Relaxed structures from a DFT study of interstitial Ta in GaAs (F-43m)

They can include metastable forms and reference structures, such as a clean host or a free molecule. Learned potentials proposed many of the starting structures, and made any amorphous part.

A periodic cell (As128Ga128Ta, charge +2, net moment 3 μB), relaxed in r2SCAN:
257
Lattice="-11.3357 11.3357 11.3357 11.3357 -11.3357 11.3357 11.3357 11.3357 -11.3357" pbc="T T T"
Ga 11.335 11.333 -11.335
As 12.751 9.918 -9.918
Ga 11.333 8.502 -8.502
Ga 8.504 11.336 -8.501
As 7.087 7.089 -7.082
As 12.75 7.088 -7.083
As 9.918 9.919 -7.085
As 7.086 12.75 -7.083
Ga 11.334 5.679 -5.666
Ga 8.502 8.506 -5.667
Ga 5.667 11.336 -5.665
Ga 11.335 11.332 -5.667
Ga 8.503 14.159 -5.666
As 7.086 4.258 -4.253
As 4.25 7.086 -4.252
As 9.918 7.09 -4.25
As 7.083 9.919 -4.25
As 9.918 12.748 -4.25
As 12.75 4.258 -4.248
As 4.25 12.752 -4.249
As 7.087 15.58 -4.248
Ga 5.632 2.869 -2.859
Ga 11.362 2.846 -2.806
Ga 17.011 2.837 -2.827
Ga 8.502 5.679 -2.835
Ga 14.172 5.676 -2.827
Ga 5.667 8.502 -2.836
Ga 11.334 8.506 -2.834
Ga 2.833 11.333 -2.834
Ga 8.502 11.332 -2.834
Ga 5.664 14.162 -2.827
Ga 2.825 17 -2.827
As 12.768 1.433 -1.4
As 4.238 4.263 -1.413
As 9.92 4.258 -1.419
As 15.59 4.256 -1.417
As 7.086 7.088 -1.418
As 12.75 7.089 -1.419
As 4.25 9.918 -1.418
As 9.918 9.919 -1.416
As 7.086 12.749 -1.419
As 4.246 15.582 -1.417
As 7.005 1.496 -1.338
Ga 5.632 -0.025 0.036
Ga 11.362 0.027 0.012
Ga 17.011 0.007 0.004
Ga 2.83 2.829 -0.005
Ga 8.526 2.869 0.036
Ga 14.189 2.854 0.02
Ga 0.006 5.665 -0.007
Ga 5.672 5.672 -0.005
Ga 11.342 5.676 0.004
Ga 2.837 8.495 -0.007
Ga 8.503 8.502 0.001
Ga 5.674 11.329 -0.006
Ga 11.332 11.336 0.001
Ga 2.828 14.165 -0.003
Ga 8.494 14.162 0.004
Ga 5.647 16.984 0.02
Ga 2.825 19.831 0.004
As 7.087 -1.419 1.425
As 12.75 -1.415 1.425
As 18.421 -1.416 1.418
As -1.416 1.416 1.417
As 4.238 1.42 1.43
As 9.92 1.415 1.425
As 15.59 1.417 1.422
As 1.416 4.246 1.413
As 18.417 4.239 1.405
As 7.081 4.263 1.43
As 12.751 4.256 1.422
As 4.255 7.085 1.413
As 9.919 7.086 1.418
As 15.574 7.082 1.405
As 1.414 9.917 1.41
As 7.085 9.918 1.417
As 4.262 12.756 1.405
As 9.917 12.752 1.418
As 1.419 15.599 1.405
As 7.085 15.582 1.422
As -1.419 18.422 1.417
As 4.246 18.421 1.422
Ga 5.664 -2.84 2.842
Ga 11.334 -2.832 2.845
Ga 17.01 -2.827 2.841
Ga 2.827 -0.006 2.841
Ga 8.503 -0.001 2.845
Ga 14.172 0.007 2.842
Ga 0.006 2.826 2.831
Ga 5.672 2.829 2.838
Ga 11.342 2.837 2.842
Ga 17.008 2.83 2.84
Ga 2.853 5.648 2.815
Ga 8.508 5.675 2.841
Ga 14.165 5.673 2.84
Ga 0.026 8.475 2.822
Ga 5.675 8.495 2.831
Ga 11.335 8.504 2.834
Ga 2.868 11.311 2.799
Ga 8.501 11.333 2.834
Ga -0.026 14.205 2.799
Ga 5.671 14.165 2.84
Ga 2.828 17.007 2.84
As 15.574 4.239 4.248
As 1.432 7.069 4.235
As -1.418 9.919 4.237
As 1.495 12.831 4.173
As 4.262 15.599 4.248
As 7.086 -4.248 4.255
As 12.75 -4.249 4.254
As 4.25 -1.418 4.253
As 9.918 -1.417 4.256
As 15.586 -1.416 4.252
As 1.414 1.413 4.254
As 7.086 1.416 4.254
As 12.75 1.415 4.255
As -1.415 4.244 4.254
As 4.255 4.246 4.252
As 9.919 4.251 4.252
As 7.088 7.087 4.254
As 12.749 7.087 4.253
As 4.257 9.917 4.254
As 9.918 9.919 4.251
As 7.087 12.751 4.253
As -1.42 15.594 4.254
Ga -2.959 8.378 5.544
Ga 0.123 11.46 5.544
Ga 0.026 5.656 5.641
Ga 2.845 8.475 5.641
Ga -2.862 14.182 5.641
Ga 5.674 -5.661 5.675
Ga 11.333 -5.668 5.669
Ga 16.999 -5.66 5.662
Ga 2.834 -2.834 5.671
Ga 8.502 -2.833 5.673
Ga 14.169 -2.831 5.669
Ga 5.667 -0.002 5.669
Ga 11.335 0 5.673
Ga 2.836 2.826 5.662
Ga 8.504 2.834 5.668
Ga 14.162 2.828 5.675
Ga 16.967 5.633 5.693
Ga 5.675 5.665 5.662
Ga 11.335 5.668 5.671
Ga 8.505 8.502 5.669
Ga 14.158 8.503 5.67
Ga 5.678 11.334 5.67
Ga 11.331 11.335 5.669
Ga 2.869 14.205 5.693
As 7.085 -7.085 7.087
As 12.751 -7.084 7.084
As 9.918 -4.251 7.085
As 4.25 -4.25 7.087
As 1.417 -1.417 7.085
As 7.084 -1.417 7.085
As 12.753 -1.417 7.085
As 4.25 1.416 7.084
As 9.918 1.418 7.085
As 1.414 4.244 7.083
As 7.085 4.251 7.084
As 12.751 4.251 7.087
As -1.418 7.071 7.085
As 4.257 7.087 7.083
As 9.918 7.084 7.085
As 15.579 7.087 7.087
As -4.266 9.919 7.085
Ta -1.418 9.919 7.085
As 1.431 9.919 7.085
As 7.089 9.919 7.085
As 12.747 9.919 7.085
As -1.417 12.768 7.085
As 4.257 12.75 7.088
Ga 11.335 -8.501 8.5
Ga 8.504 -5.668 8.502
Ga 14.162 -5.661 8.496
Ga 5.667 -2.831 8.502
Ga 11.334 -2.833 8.498
Ga 2.833 0 8.5
Ga 8.502 0 8.498
Ga -0.002 2.824 8.501
Ga 5.674 2.827 8.496
Ga 11.332 2.834 8.502
Ga 2.869 5.633 8.477
Ga -2.862 5.656 8.529
Ga 8.501 5.668 8.5
Ga -5.68 8.475 8.529
Ga 5.678 8.503 8.501
Ga 11.331 8.502 8.502
Ga 8.505 11.335 8.502
Ga 2.845 11.363 8.529
Ga 0.124 8.378 8.626
Ga -2.959 11.461 8.626
As 9.919 -7.085 9.918
As 7.086 -4.249 9.917
As 12.75 -4.248 9.915
As 4.25 -1.416 9.918
As 9.918 -1.417 9.914
As 1.415 1.414 9.918
As 7.086 1.415 9.915
As 12.75 1.416 9.916
As -1.42 4.244 9.917
As 4.262 4.239 9.922
As 9.917 4.251 9.918
As -4.268 7.069 9.936
As 7.087 7.087 9.918
As 12.748 7.087 9.917
As -7.093 9.917 9.917
As -1.417 9.919 9.933
As 4.257 9.921 9.917
As 9.918 9.919 9.92
As 7.088 12.75 9.917
As 1.495 7.006 9.998
Ga 8.508 -8.508 11.33
Ga 5.672 -5.663 11.333
Ga 2.827 -2.827 11.33
Ga 8.502 -2.832 11.326
Ga 5.664 0.007 11.328
Ga 11.333 -0.001 11.326
Ga 2.828 2.83 11.331
Ga 8.494 2.837 11.328
Ga 5.671 5.673 11.331
Ga 11.328 5.675 11.33
Ga -2.861 8.475 11.348
Ga 8.501 8.504 11.336
Ga -0.026 5.633 11.372
Ga 2.869 8.527 11.372
As 9.92 -4.248 12.746
As 7.086 -1.415 12.746
As 4.246 1.417 12.749
As 9.916 1.415 12.746
As 7.085 4.256 12.748
As 1.415 -1.416 12.753
As 1.419 4.239 12.765
As -1.42 7.087 12.76
As 4.262 7.082 12.765
Ga 8.526 -5.703 14.135
Ga 5.632 -2.809 14.135
Ga 2.825 0.007 14.167
Ga 8.474 0.027 14.158
Ga -0.007 2.827 14.177
Ga 5.647 2.854 14.15
Ga -2.841 5.665 14.178
Ga 2.828 5.673 14.174
Ga 8.494 5.676 14.167
As 7.006 -4.329 15.509
As 4.243 -1.415 15.589
As 1.412 1.415 15.589
As 7.068 1.433 15.571
As -1.419 4.251 15.588
As 4.246 4.255 15.588
Ga 5.655 0.027 16.977
Ga -2.834 2.834 17.007
Ga 2.825 2.837 16.997
As -1.418 1.418 18.421
As 4.243 1.415 18.419
Ga 2.823 -0.001 19.837
As 1.414 1.416 21.253

A periodic cell (As128Ga128Ta, charge +1, net moment 2 μB), relaxed in r2SCAN:
257
Lattice="-11.3357 11.3357 11.3357 11.3357 -11.3357 11.3357 11.3357 11.3357 -11.3357" pbc="T T T"
Ga 11.317 8.472 -8.472
As 7.085 7.081 -7.082
As 12.755 7.073 -7.072
As 9.914 9.925 -7.087
As 7.09 12.748 -7.087
Ga 5.671 5.665 -5.664
Ga 11.329 5.661 -5.661
Ga 8.497 8.503 -5.667
Ga 5.668 11.332 -5.667
As 4.266 7.1 -4.253
As 9.914 7.086 -4.252
As 7.09 9.924 -4.25
As 4.251 12.749 -4.252
As 7.084 4.248 -4.249
As 12.748 4.25 -4.248
Ga 16.979 2.867 -2.853
Ga 5.669 2.833 -2.833
Ga 11.332 2.832 -2.833
Ga 2.871 5.706 -2.809
Ga 8.499 5.668 -2.833
Ga 14.155 5.678 -2.836
Ga 5.677 8.511 -2.831
Ga 11.329 8.504 -2.835
Ga 2.834 11.334 -2.833
Ga 8.504 11.339 -2.833
Ga 5.67 14.163 -2.835
Ga 2.843 16.989 -2.836
As 7.084 1.419 -1.415
As 12.749 1.417 -1.416
As 18.332 1.463 -1.371
As 4.251 4.244 -1.411
As 9.916 4.25 -1.418
As 15.568 4.261 -1.418
As 1.41 7.086 -1.411
As 7.083 7.083 -1.416
As 12.744 7.091 -1.418
As 4.249 9.917 -1.416
As 9.915 9.919 -1.417
As 7.085 12.75 -1.417
As 1.416 12.751 -1.418
As 4.256 15.578 -1.418
As 1.427 18.402 -1.418
Ga 5.669 0.001 -0.001
Ga 11.332 0 -0.001
Ga 16.979 -0.02 0.033
Ga 2.819 2.842 0.009
Ga 8.502 2.835 0.001
Ga 14.161 2.834 0.001
Ga 0.008 5.654 0.008
Ga 5.67 5.668 0.006
Ga 11.333 5.667 -0.003
Ga 2.833 8.504 0.006
Ga 8.501 8.501 -0.001
Ga 0.001 11.337 0.001
Ga 5.666 11.335 -0.001
Ga 2.833 14.167 -0.003
Ga 0 16.996 0.001
Ga 19.664 2.928 0.095
Ga 0.094 22.499 0.095
As 7.084 -1.415 1.414
As 12.748 -1.414 1.416
As 4.251 1.423 1.411
As 9.916 1.416 1.417
As 15.568 1.415 1.428
As 21.251 1.414 1.387
As 12.748 4.25 1.416
As 1.425 4.26 1.426
As 7.088 4.253 1.419
As -1.412 7.085 1.411
As 4.254 7.088 1.419
As 9.918 7.084 1.414
As 1.418 9.922 1.419
As 7.085 9.919 1.415
As -1.419 12.751 1.417
As 4.249 12.752 1.414
As 1.415 15.582 1.416
As -1.419 18.402 1.428
As 1.498 -1.482 1.499
Ga 5.671 -2.831 2.831
Ga 11.329 -2.827 2.827
Ga 16.989 -2.848 2.847
Ga 8.499 0 2.834
Ga 14.155 -0.003 2.844
Ga 19.825 -0.012 2.819
Ga 0.008 2.842 2.82
Ga 5.67 2.84 2.834
Ga 11.333 2.831 2.833
Ga 2.844 5.679 2.845
Ga 8.506 5.667 2.834
Ga 14.165 5.664 2.831
Ga 0.005 8.504 2.834
Ga 5.672 8.506 2.834
Ga 11.34 8.498 2.825
Ga -2.834 11.334 2.834
Ga 2.833 11.34 2.834
Ga 8.502 11.337 2.827
Ga -0.004 14.167 2.833
Ga 5.663 14.174 2.825
Ga -2.837 16.989 2.844
Ga 2.83 16.999 2.831
Ga 2.871 0.025 2.872
Ga 16.973 2.816 2.864
Ga -2.81 5.706 2.872
As 7.085 -4.248 4.247
As 12.755 -4.239 4.239
As 7.083 1.418 4.25
As 7.085 7.083 4.25
As 12.75 7.081 4.247
As -1.417 9.917 4.25
As 4.249 9.92 4.25
As 9.924 9.92 4.241
As 7.085 12.759 4.241
As 4.246 15.585 4.247
As 4.266 -1.419 4.266
As 9.914 -1.418 4.252
As 15.582 -1.416 4.254
As 1.41 1.423 4.252
As 12.744 1.416 4.257
As -1.412 4.244 4.252
As 9.918 4.248 4.25
As 4.254 4.253 4.254
As 15.574 4.254 4.263
As -4.254 7.1 4.266
As 1.418 7.088 4.254
As -4.253 12.749 4.252
As 1.414 12.752 4.25
As -1.419 15.578 4.257
Ga 11.317 -5.638 5.638
Ga 5.653 -5.655 5.654
Ga 2.831 -2.831 5.672
Ga 8.497 -2.834 5.669
Ga 14.166 -2.83 5.671
Ga -0.002 0.001 5.67
Ga 5.677 0.003 5.678
Ga 11.329 -0.002 5.671
Ga -2.833 2.833 5.67
Ga 2.833 2.84 5.67
Ga 8.501 2.833 5.667
Ga 14.162 2.828 5.675
Ga -5.665 5.665 5.672
Ga 0.005 5.668 5.67
Ga 5.672 5.668 5.673
Ga 11.34 5.658 5.664
Ga -2.832 8.511 5.678
Ga 2.834 8.506 5.673
Ga 8.529 8.484 5.65
Ga -5.668 11.332 5.669
Ga -0.002 11.335 5.667
Ga 5.65 11.363 5.65
Ga -2.836 14.163 5.671
Ga 2.824 14.174 5.664
As 12.834 -7.003 7.02
As 7.044 9.878 7.045
As 9.914 -4.253 7.091
As 4.246 -4.248 7.086
As 1.413 -1.415 7.085
As 7.09 -1.417 7.09
As 12.749 -1.417 7.087
As -1.415 1.419 7.085
As 4.249 1.418 7.083
As 9.915 1.417 7.086
As -4.25 4.248 7.085
As 7.085 4.249 7.086
As 12.751 4.247 7.088
As 1.418 4.253 7.088
As -7.083 7.081 7.086
As -1.417 7.083 7.083
As 4.249 7.083 7.086
As 9.924 7.074 7.086
As -4.251 9.924 7.09
As 1.414 9.919 7.086
As 12.761 9.904 7.07
As -7.088 12.748 7.091
As -1.418 12.75 7.086
As 4.24 12.759 7.086
As 7.07 15.596 7.07
Ga 8.42 11.255 8.421
Ga 8.489 -5.683 8.49
Ga 5.668 -2.834 8.498
Ga 11.334 -2.832 8.503
Ga 2.834 0 8.5
Ga 8.504 0.001 8.505
Ga 0.001 2.835 8.503
Ga 5.666 2.833 8.502
Ga 11.334 2.83 8.502
Ga -2.834 5.668 8.5
Ga 2.833 5.667 8.506
Ga 8.502 5.661 8.503
Ga -5.668 8.503 8.498
Ga -0.002 8.501 8.502
Ga 5.65 8.484 8.529
Ga 11.368 8.478 8.482
Ga -2.834 11.339 8.505
Ga 2.826 11.337 8.503
As 9.916 -7.115 9.916
As 7.09 -4.253 9.915
As 4.251 -1.419 9.915
As 9.92 -1.417 9.921
As 1.416 1.416 9.917
As 7.085 1.417 9.916
As 4.249 4.248 9.919
As 9.918 4.247 9.919
As -1.419 4.25 9.917
As -4.253 7.086 9.915
As 1.414 7.084 9.919
As 7.085 7.074 9.925
As -7.088 9.925 9.915
As -1.418 9.919 9.916
As 4.24 9.92 9.925
Ta 9.88 12.715 9.881
As 9.964 9.831 9.965
Ga 5.637 -5.638 11.318
Ga 2.826 -2.827 11.33
Ga 8.502 -2.832 11.335
Ga -0.002 0 11.332
Ga 5.67 -0.002 11.33
Ga -2.834 2.832 11.332
Ga 2.833 2.831 11.333
Ga 8.501 2.83 11.334
Ga -5.662 5.661 11.33
Ga -0.004 5.667 11.333
Ga 5.663 5.658 11.34
Ga -8.473 8.472 11.318
Ga -2.836 8.505 11.33
Ga 2.824 8.497 11.34
Ga 8.482 8.478 11.369
As 1.415 -1.414 12.749
As 7.086 -1.417 12.75
As -1.417 1.417 12.749
As 4.256 1.416 12.745
As -4.249 4.25 12.748
As 1.415 4.25 12.748
As -1.419 7.091 12.745
As 7.019 -7.003 12.835
As 4.238 -4.239 12.756
As 7.087 4.247 12.752
As -7.073 7.073 12.756
As 4.246 7.081 12.751
As 7.07 9.904 12.762
Ga 5.67 -2.83 14.167
Ga 2.843 -0.003 14.156
Ga 0 2.834 14.162
Ga 5.674 2.828 14.163
Ga -2.837 5.678 14.156
Ga 2.83 5.664 14.166
As 4.253 -1.416 15.583
As 1.427 1.415 15.569
As -1.419 4.261 15.569
As 4.263 4.254 15.575
Ga 2.846 -2.848 16.989
Ga 0.033 -0.02 16.98
Ga 2.863 2.816 16.974
Ga -2.854 2.867 16.98
As -1.372 1.463 18.333
Ga 0.094 2.928 19.665
Ga 2.818 -0.012 19.826
As 1.385 1.414 21.252

A periodic cell (As128Ga128Ta, net moment 1 μB), relaxed in r2SCAN:
257
Lattice="-11.3357 11.3357 11.3357 11.3357 -11.3357 11.3357 11.3357 11.3357 -11.3357" pbc="T T T"
Ga 11.333 11.336 -11.334
Ga 11.331 8.503 -8.503
As 12.748 7.087 -7.087
As 9.914 9.921 -7.087
Ga 11.333 5.671 -5.67
Ga 8.499 8.505 -5.67
Ga 11.331 11.337 -5.669
Ga 5.681 11.361 -5.654
As 7.08 4.252 -4.254
As 12.748 4.252 -4.253
As 9.915 7.088 -4.253
As 12.748 9.921 -4.253
As 9.913 12.754 -4.254
As 4.248 7.083 -4.249
As 7.085 9.921 -4.249
As 4.259 12.76 -4.231
Ga 14.155 5.71 -2.876
Ga 11.344 2.843 -2.808
Ga 8.494 5.673 -2.839
Ga 5.664 8.505 -2.834
Ga 11.333 8.504 -2.836
Ga 2.834 11.336 -2.83
Ga 8.502 11.337 -2.832
Ga 5.677 14.173 -2.819
Ga 2.837 17.014 -2.819
As 15.692 4.357 -1.522
As 1.415 1.414 -1.415
As 7.065 1.424 -1.426
As 12.803 1.468 -1.394
As 4.244 4.254 -1.42
As 9.907 4.256 -1.421
As 1.415 7.08 -1.409
As 7.08 7.088 -1.418
As 12.748 7.088 -1.418
As 4.249 9.918 -1.414
As 9.918 9.92 -1.418
As 1.42 12.756 -1.415
As 7.089 12.751 -1.409
As 4.254 15.59 -1.41
As 1.414 18.425 -1.409
Ga 14.323 2.988 -0.153
Ga 5.663 0 -0.001
Ga 16.978 0.009 -0.009
Ga 2.831 2.836 -0.002
Ga 19.834 2.835 -0.001
Ga 8.472 2.855 -0.021
Ga 11.344 5.643 -0.009
Ga -0.002 5.665 0.006
Ga 5.653 5.678 -0.003
Ga 2.829 8.505 0.003
Ga 8.505 8.499 -0.003
Ga 14.17 8.499 -0.001
Ga 0.004 11.341 0.003
Ga 5.668 11.333 0.003
Ga 11.335 11.333 0.001
Ga 2.835 14.172 0.003
Ga -0.003 17.005 0.003
As 1.413 -1.415 1.419
As 18.413 -1.404 1.405
As 4.248 1.42 1.414
As 9.801 1.415 1.419
Ta 12.744 1.409 1.425
As 21.25 1.418 1.417
As 15.563 1.468 1.367
As 1.415 4.249 1.42
As 12.803 4.228 1.366
As 7.065 4.26 1.41
As -1.416 7.087 1.421
As 4.243 7.09 1.419
As 9.931 7.078 1.405
As 1.415 9.921 1.42
As 7.087 9.914 1.416
As 12.753 9.915 1.416
As 4.249 12.749 1.418
As -1.415 12.751 1.42
As 1.413 15.585 1.418
As 7.079 15.579 1.419
As 4.243 18.416 1.419
Ga 2.83 0.005 2.829
Ga 19.831 0.002 2.832
Ga -0.003 2.833 2.834
Ga 5.663 2.835 2.834
Ga 16.978 2.843 2.825
Ga 14.178 5.643 2.825
Ga -2.833 5.671 2.836
Ga 2.831 5.669 2.837
Ga 8.487 5.682 2.809
Ga 0.001 8.503 2.838
Ga 5.666 8.503 2.833
Ga 11.337 8.496 2.832
Ga -2.833 11.337 2.838
Ga 2.832 11.336 2.837
Ga 8.503 11.332 2.833
Ga -0.001 14.169 2.837
Ga 5.664 14.164 2.836
Ga -2.834 17.002 2.833
Ga 2.828 17.001 2.836
Ga 11.31 -2.859 2.859
Ga 14.161 -0.109 2.943
Ga 8.476 -0.025 2.859
Ga 11.227 2.826 2.943
As 4.247 -1.41 4.244
As 1.413 1.416 4.249
As 18.413 1.429 4.239
As 7.083 7.086 4.249
As 12.764 7.078 4.239
As 9.921 9.914 4.249
As 7.087 12.749 4.249
As -4.251 18.419 4.249
As 9.907 -1.428 4.262
As 15.626 -1.446 4.281
As 7.069 1.412 4.259
As 4.247 4.25 4.251
As -1.417 4.252 4.251
As 9.889 4.29 4.281
As 15.59 4.255 4.262
As -4.249 7.087 4.254
As 1.418 7.088 4.256
As -1.415 9.921 4.256
As 4.252 9.919 4.25
As -4.248 12.754 4.256
As 1.417 12.753 4.254
As -1.417 15.588 4.25
As 4.248 15.585 4.251
As 12.75 1.415 4.368
Ga 2.828 -2.82 5.654
Ga 8.491 -2.844 5.678
Ga 14.152 -2.845 5.679
Ga 5.655 0 5.675
Ga 11.31 -0.025 5.693
Ga -2.838 2.838 5.664
Ga 2.83 2.829 5.665
Ga 8.49 2.817 5.679
Ga 14.19 2.855 5.697
Ga -5.663 5.673 5.676
Ga 0.001 5.667 5.667
Ga 5.668 5.665 5.665
Ga 11.36 5.682 5.682
Ga -2.832 8.505 5.67
Ga 2.837 8.506 5.671
Ga 8.504 8.5 5.665
Ga 0.001 11.338 5.674
Ga 5.67 11.333 5.666
Ga 11.336 11.332 5.667
Ga -2.831 14.173 5.671
Ga 2.834 14.171 5.671
As 9.922 -4.253 7.088
As 4.255 -4.228 7.062
As 7.082 -1.413 7.088
As 12.747 -1.425 7.1
As 4.243 1.415 7.09
As 9.91 1.412 7.1
As 1.414 4.244 7.08
As 7.083 4.249 7.087
As -4.249 4.253 7.09
As 12.759 4.26 7.104
As -7.084 7.088 7.09
As -1.415 7.084 7.084
As 4.252 7.08 7.082
As 9.92 7.086 7.086
As -4.253 9.921 7.084
As 1.428 9.931 7.092
As 7.087 9.915 7.082
As 12.753 9.914 7.082
As 4.252 12.748 7.082
As 9.92 12.748 7.083
As -1.405 12.765 7.092
Ga 8.508 -5.668 8.502
Ga 14.163 -5.668 8.502
Ga 5.667 -2.827 8.502
Ga 11.335 -2.841 8.514
Ga 2.828 -0.002 8.505
Ga 8.494 0 8.514
Ga -0.003 2.831 8.501
Ga 5.667 2.828 8.502
Ga 11.335 2.835 8.506
Ga -2.831 5.668 8.505
Ga 2.837 5.654 8.492
Ga 8.505 5.665 8.502
Ga -5.668 8.505 8.505
Ga 0.024 8.488 8.488
Ga 5.673 8.494 8.496
Ga 11.336 8.503 8.503
Ga 2.842 11.345 8.527
Ga 8.503 11.333 8.499
Ga -2.848 11.361 8.488
Ga -5.683 14.173 8.492
Ga 5.709 14.156 8.46
As 9.918 -7.087 9.921
As 7.107 -4.228 9.914
As 4.248 -1.417 9.921
As 9.925 -1.41 9.922
As 1.413 1.416 9.92
As 7.079 1.415 9.927
As -1.418 4.248 9.92
As 4.254 4.244 9.916
As 9.918 4.25 9.922
As -4.253 7.083 9.921
As 1.424 7.066 9.91
As 7.087 7.08 9.917
As -7.088 9.918 9.92
As -1.447 9.889 9.879
As 4.255 9.908 9.914
As 9.919 9.919 9.917
As 7.087 12.748 9.918
Ga 5.709 -5.626 11.349
Ga 8.515 -2.82 11.341
Ga 5.664 -0.002 11.342
Ga -2.832 2.831 11.34
Ga 2.836 2.831 11.334
Ga 8.504 2.829 11.339
Ga -5.669 5.668 11.342
Ga 0 5.664 11.335
Ga 5.677 5.654 11.333
Ga -8.505 8.505 11.34
Ga 2.855 8.473 11.315
Ga 8.498 8.506 11.332
Ga -0.109 11.227 11.344
Ga -2.845 8.491 11.352
As 1.42 4.249 12.75
As 4.259 7.066 12.746
As 7.087 -7.083 12.757
As 4.252 -4.248 12.757
As 7.087 -1.415 12.757
As -1.415 1.414 12.754
As 4.249 1.416 12.756
As 7.089 4.244 12.755
As -1.425 7.07 12.758
As 9.913 7.088 12.751
As 1.414 9.802 12.755
As -4.267 9.911 12.757
Ga 5.681 8.488 14.145
Ga 5.67 -2.832 14.172
Ga 2.832 -0.002 14.17
Ga 0.004 2.831 14.165
Ga 5.668 2.831 14.173
Ga -2.842 5.656 14.17
Ga 2.834 5.664 14.17
Ga -5.681 8.494 14.17
As 4.252 -1.416 15.586
As 1.415 1.414 15.585
As -1.41 4.248 15.58
As 4.249 4.248 15.587
As -4.254 7.082 15.583
As 1.412 7.07 15.595
Ga 2.837 -2.837 17
Ga 5.666 0.001 17.003
Ga -2.821 2.829 16.99
Ga 2.829 2.831 17.001
Ga -5.669 5.668 16.997
Ga -0.001 5.656 17.011
Ga 5.664 5.668 17
As 4.243 1.415 18.416
As 1.415 4.243 18.426
As -4.228 4.256 18.398
Ga 2.831 -0.003 19.837
Ga -0.002 2.828 19.841
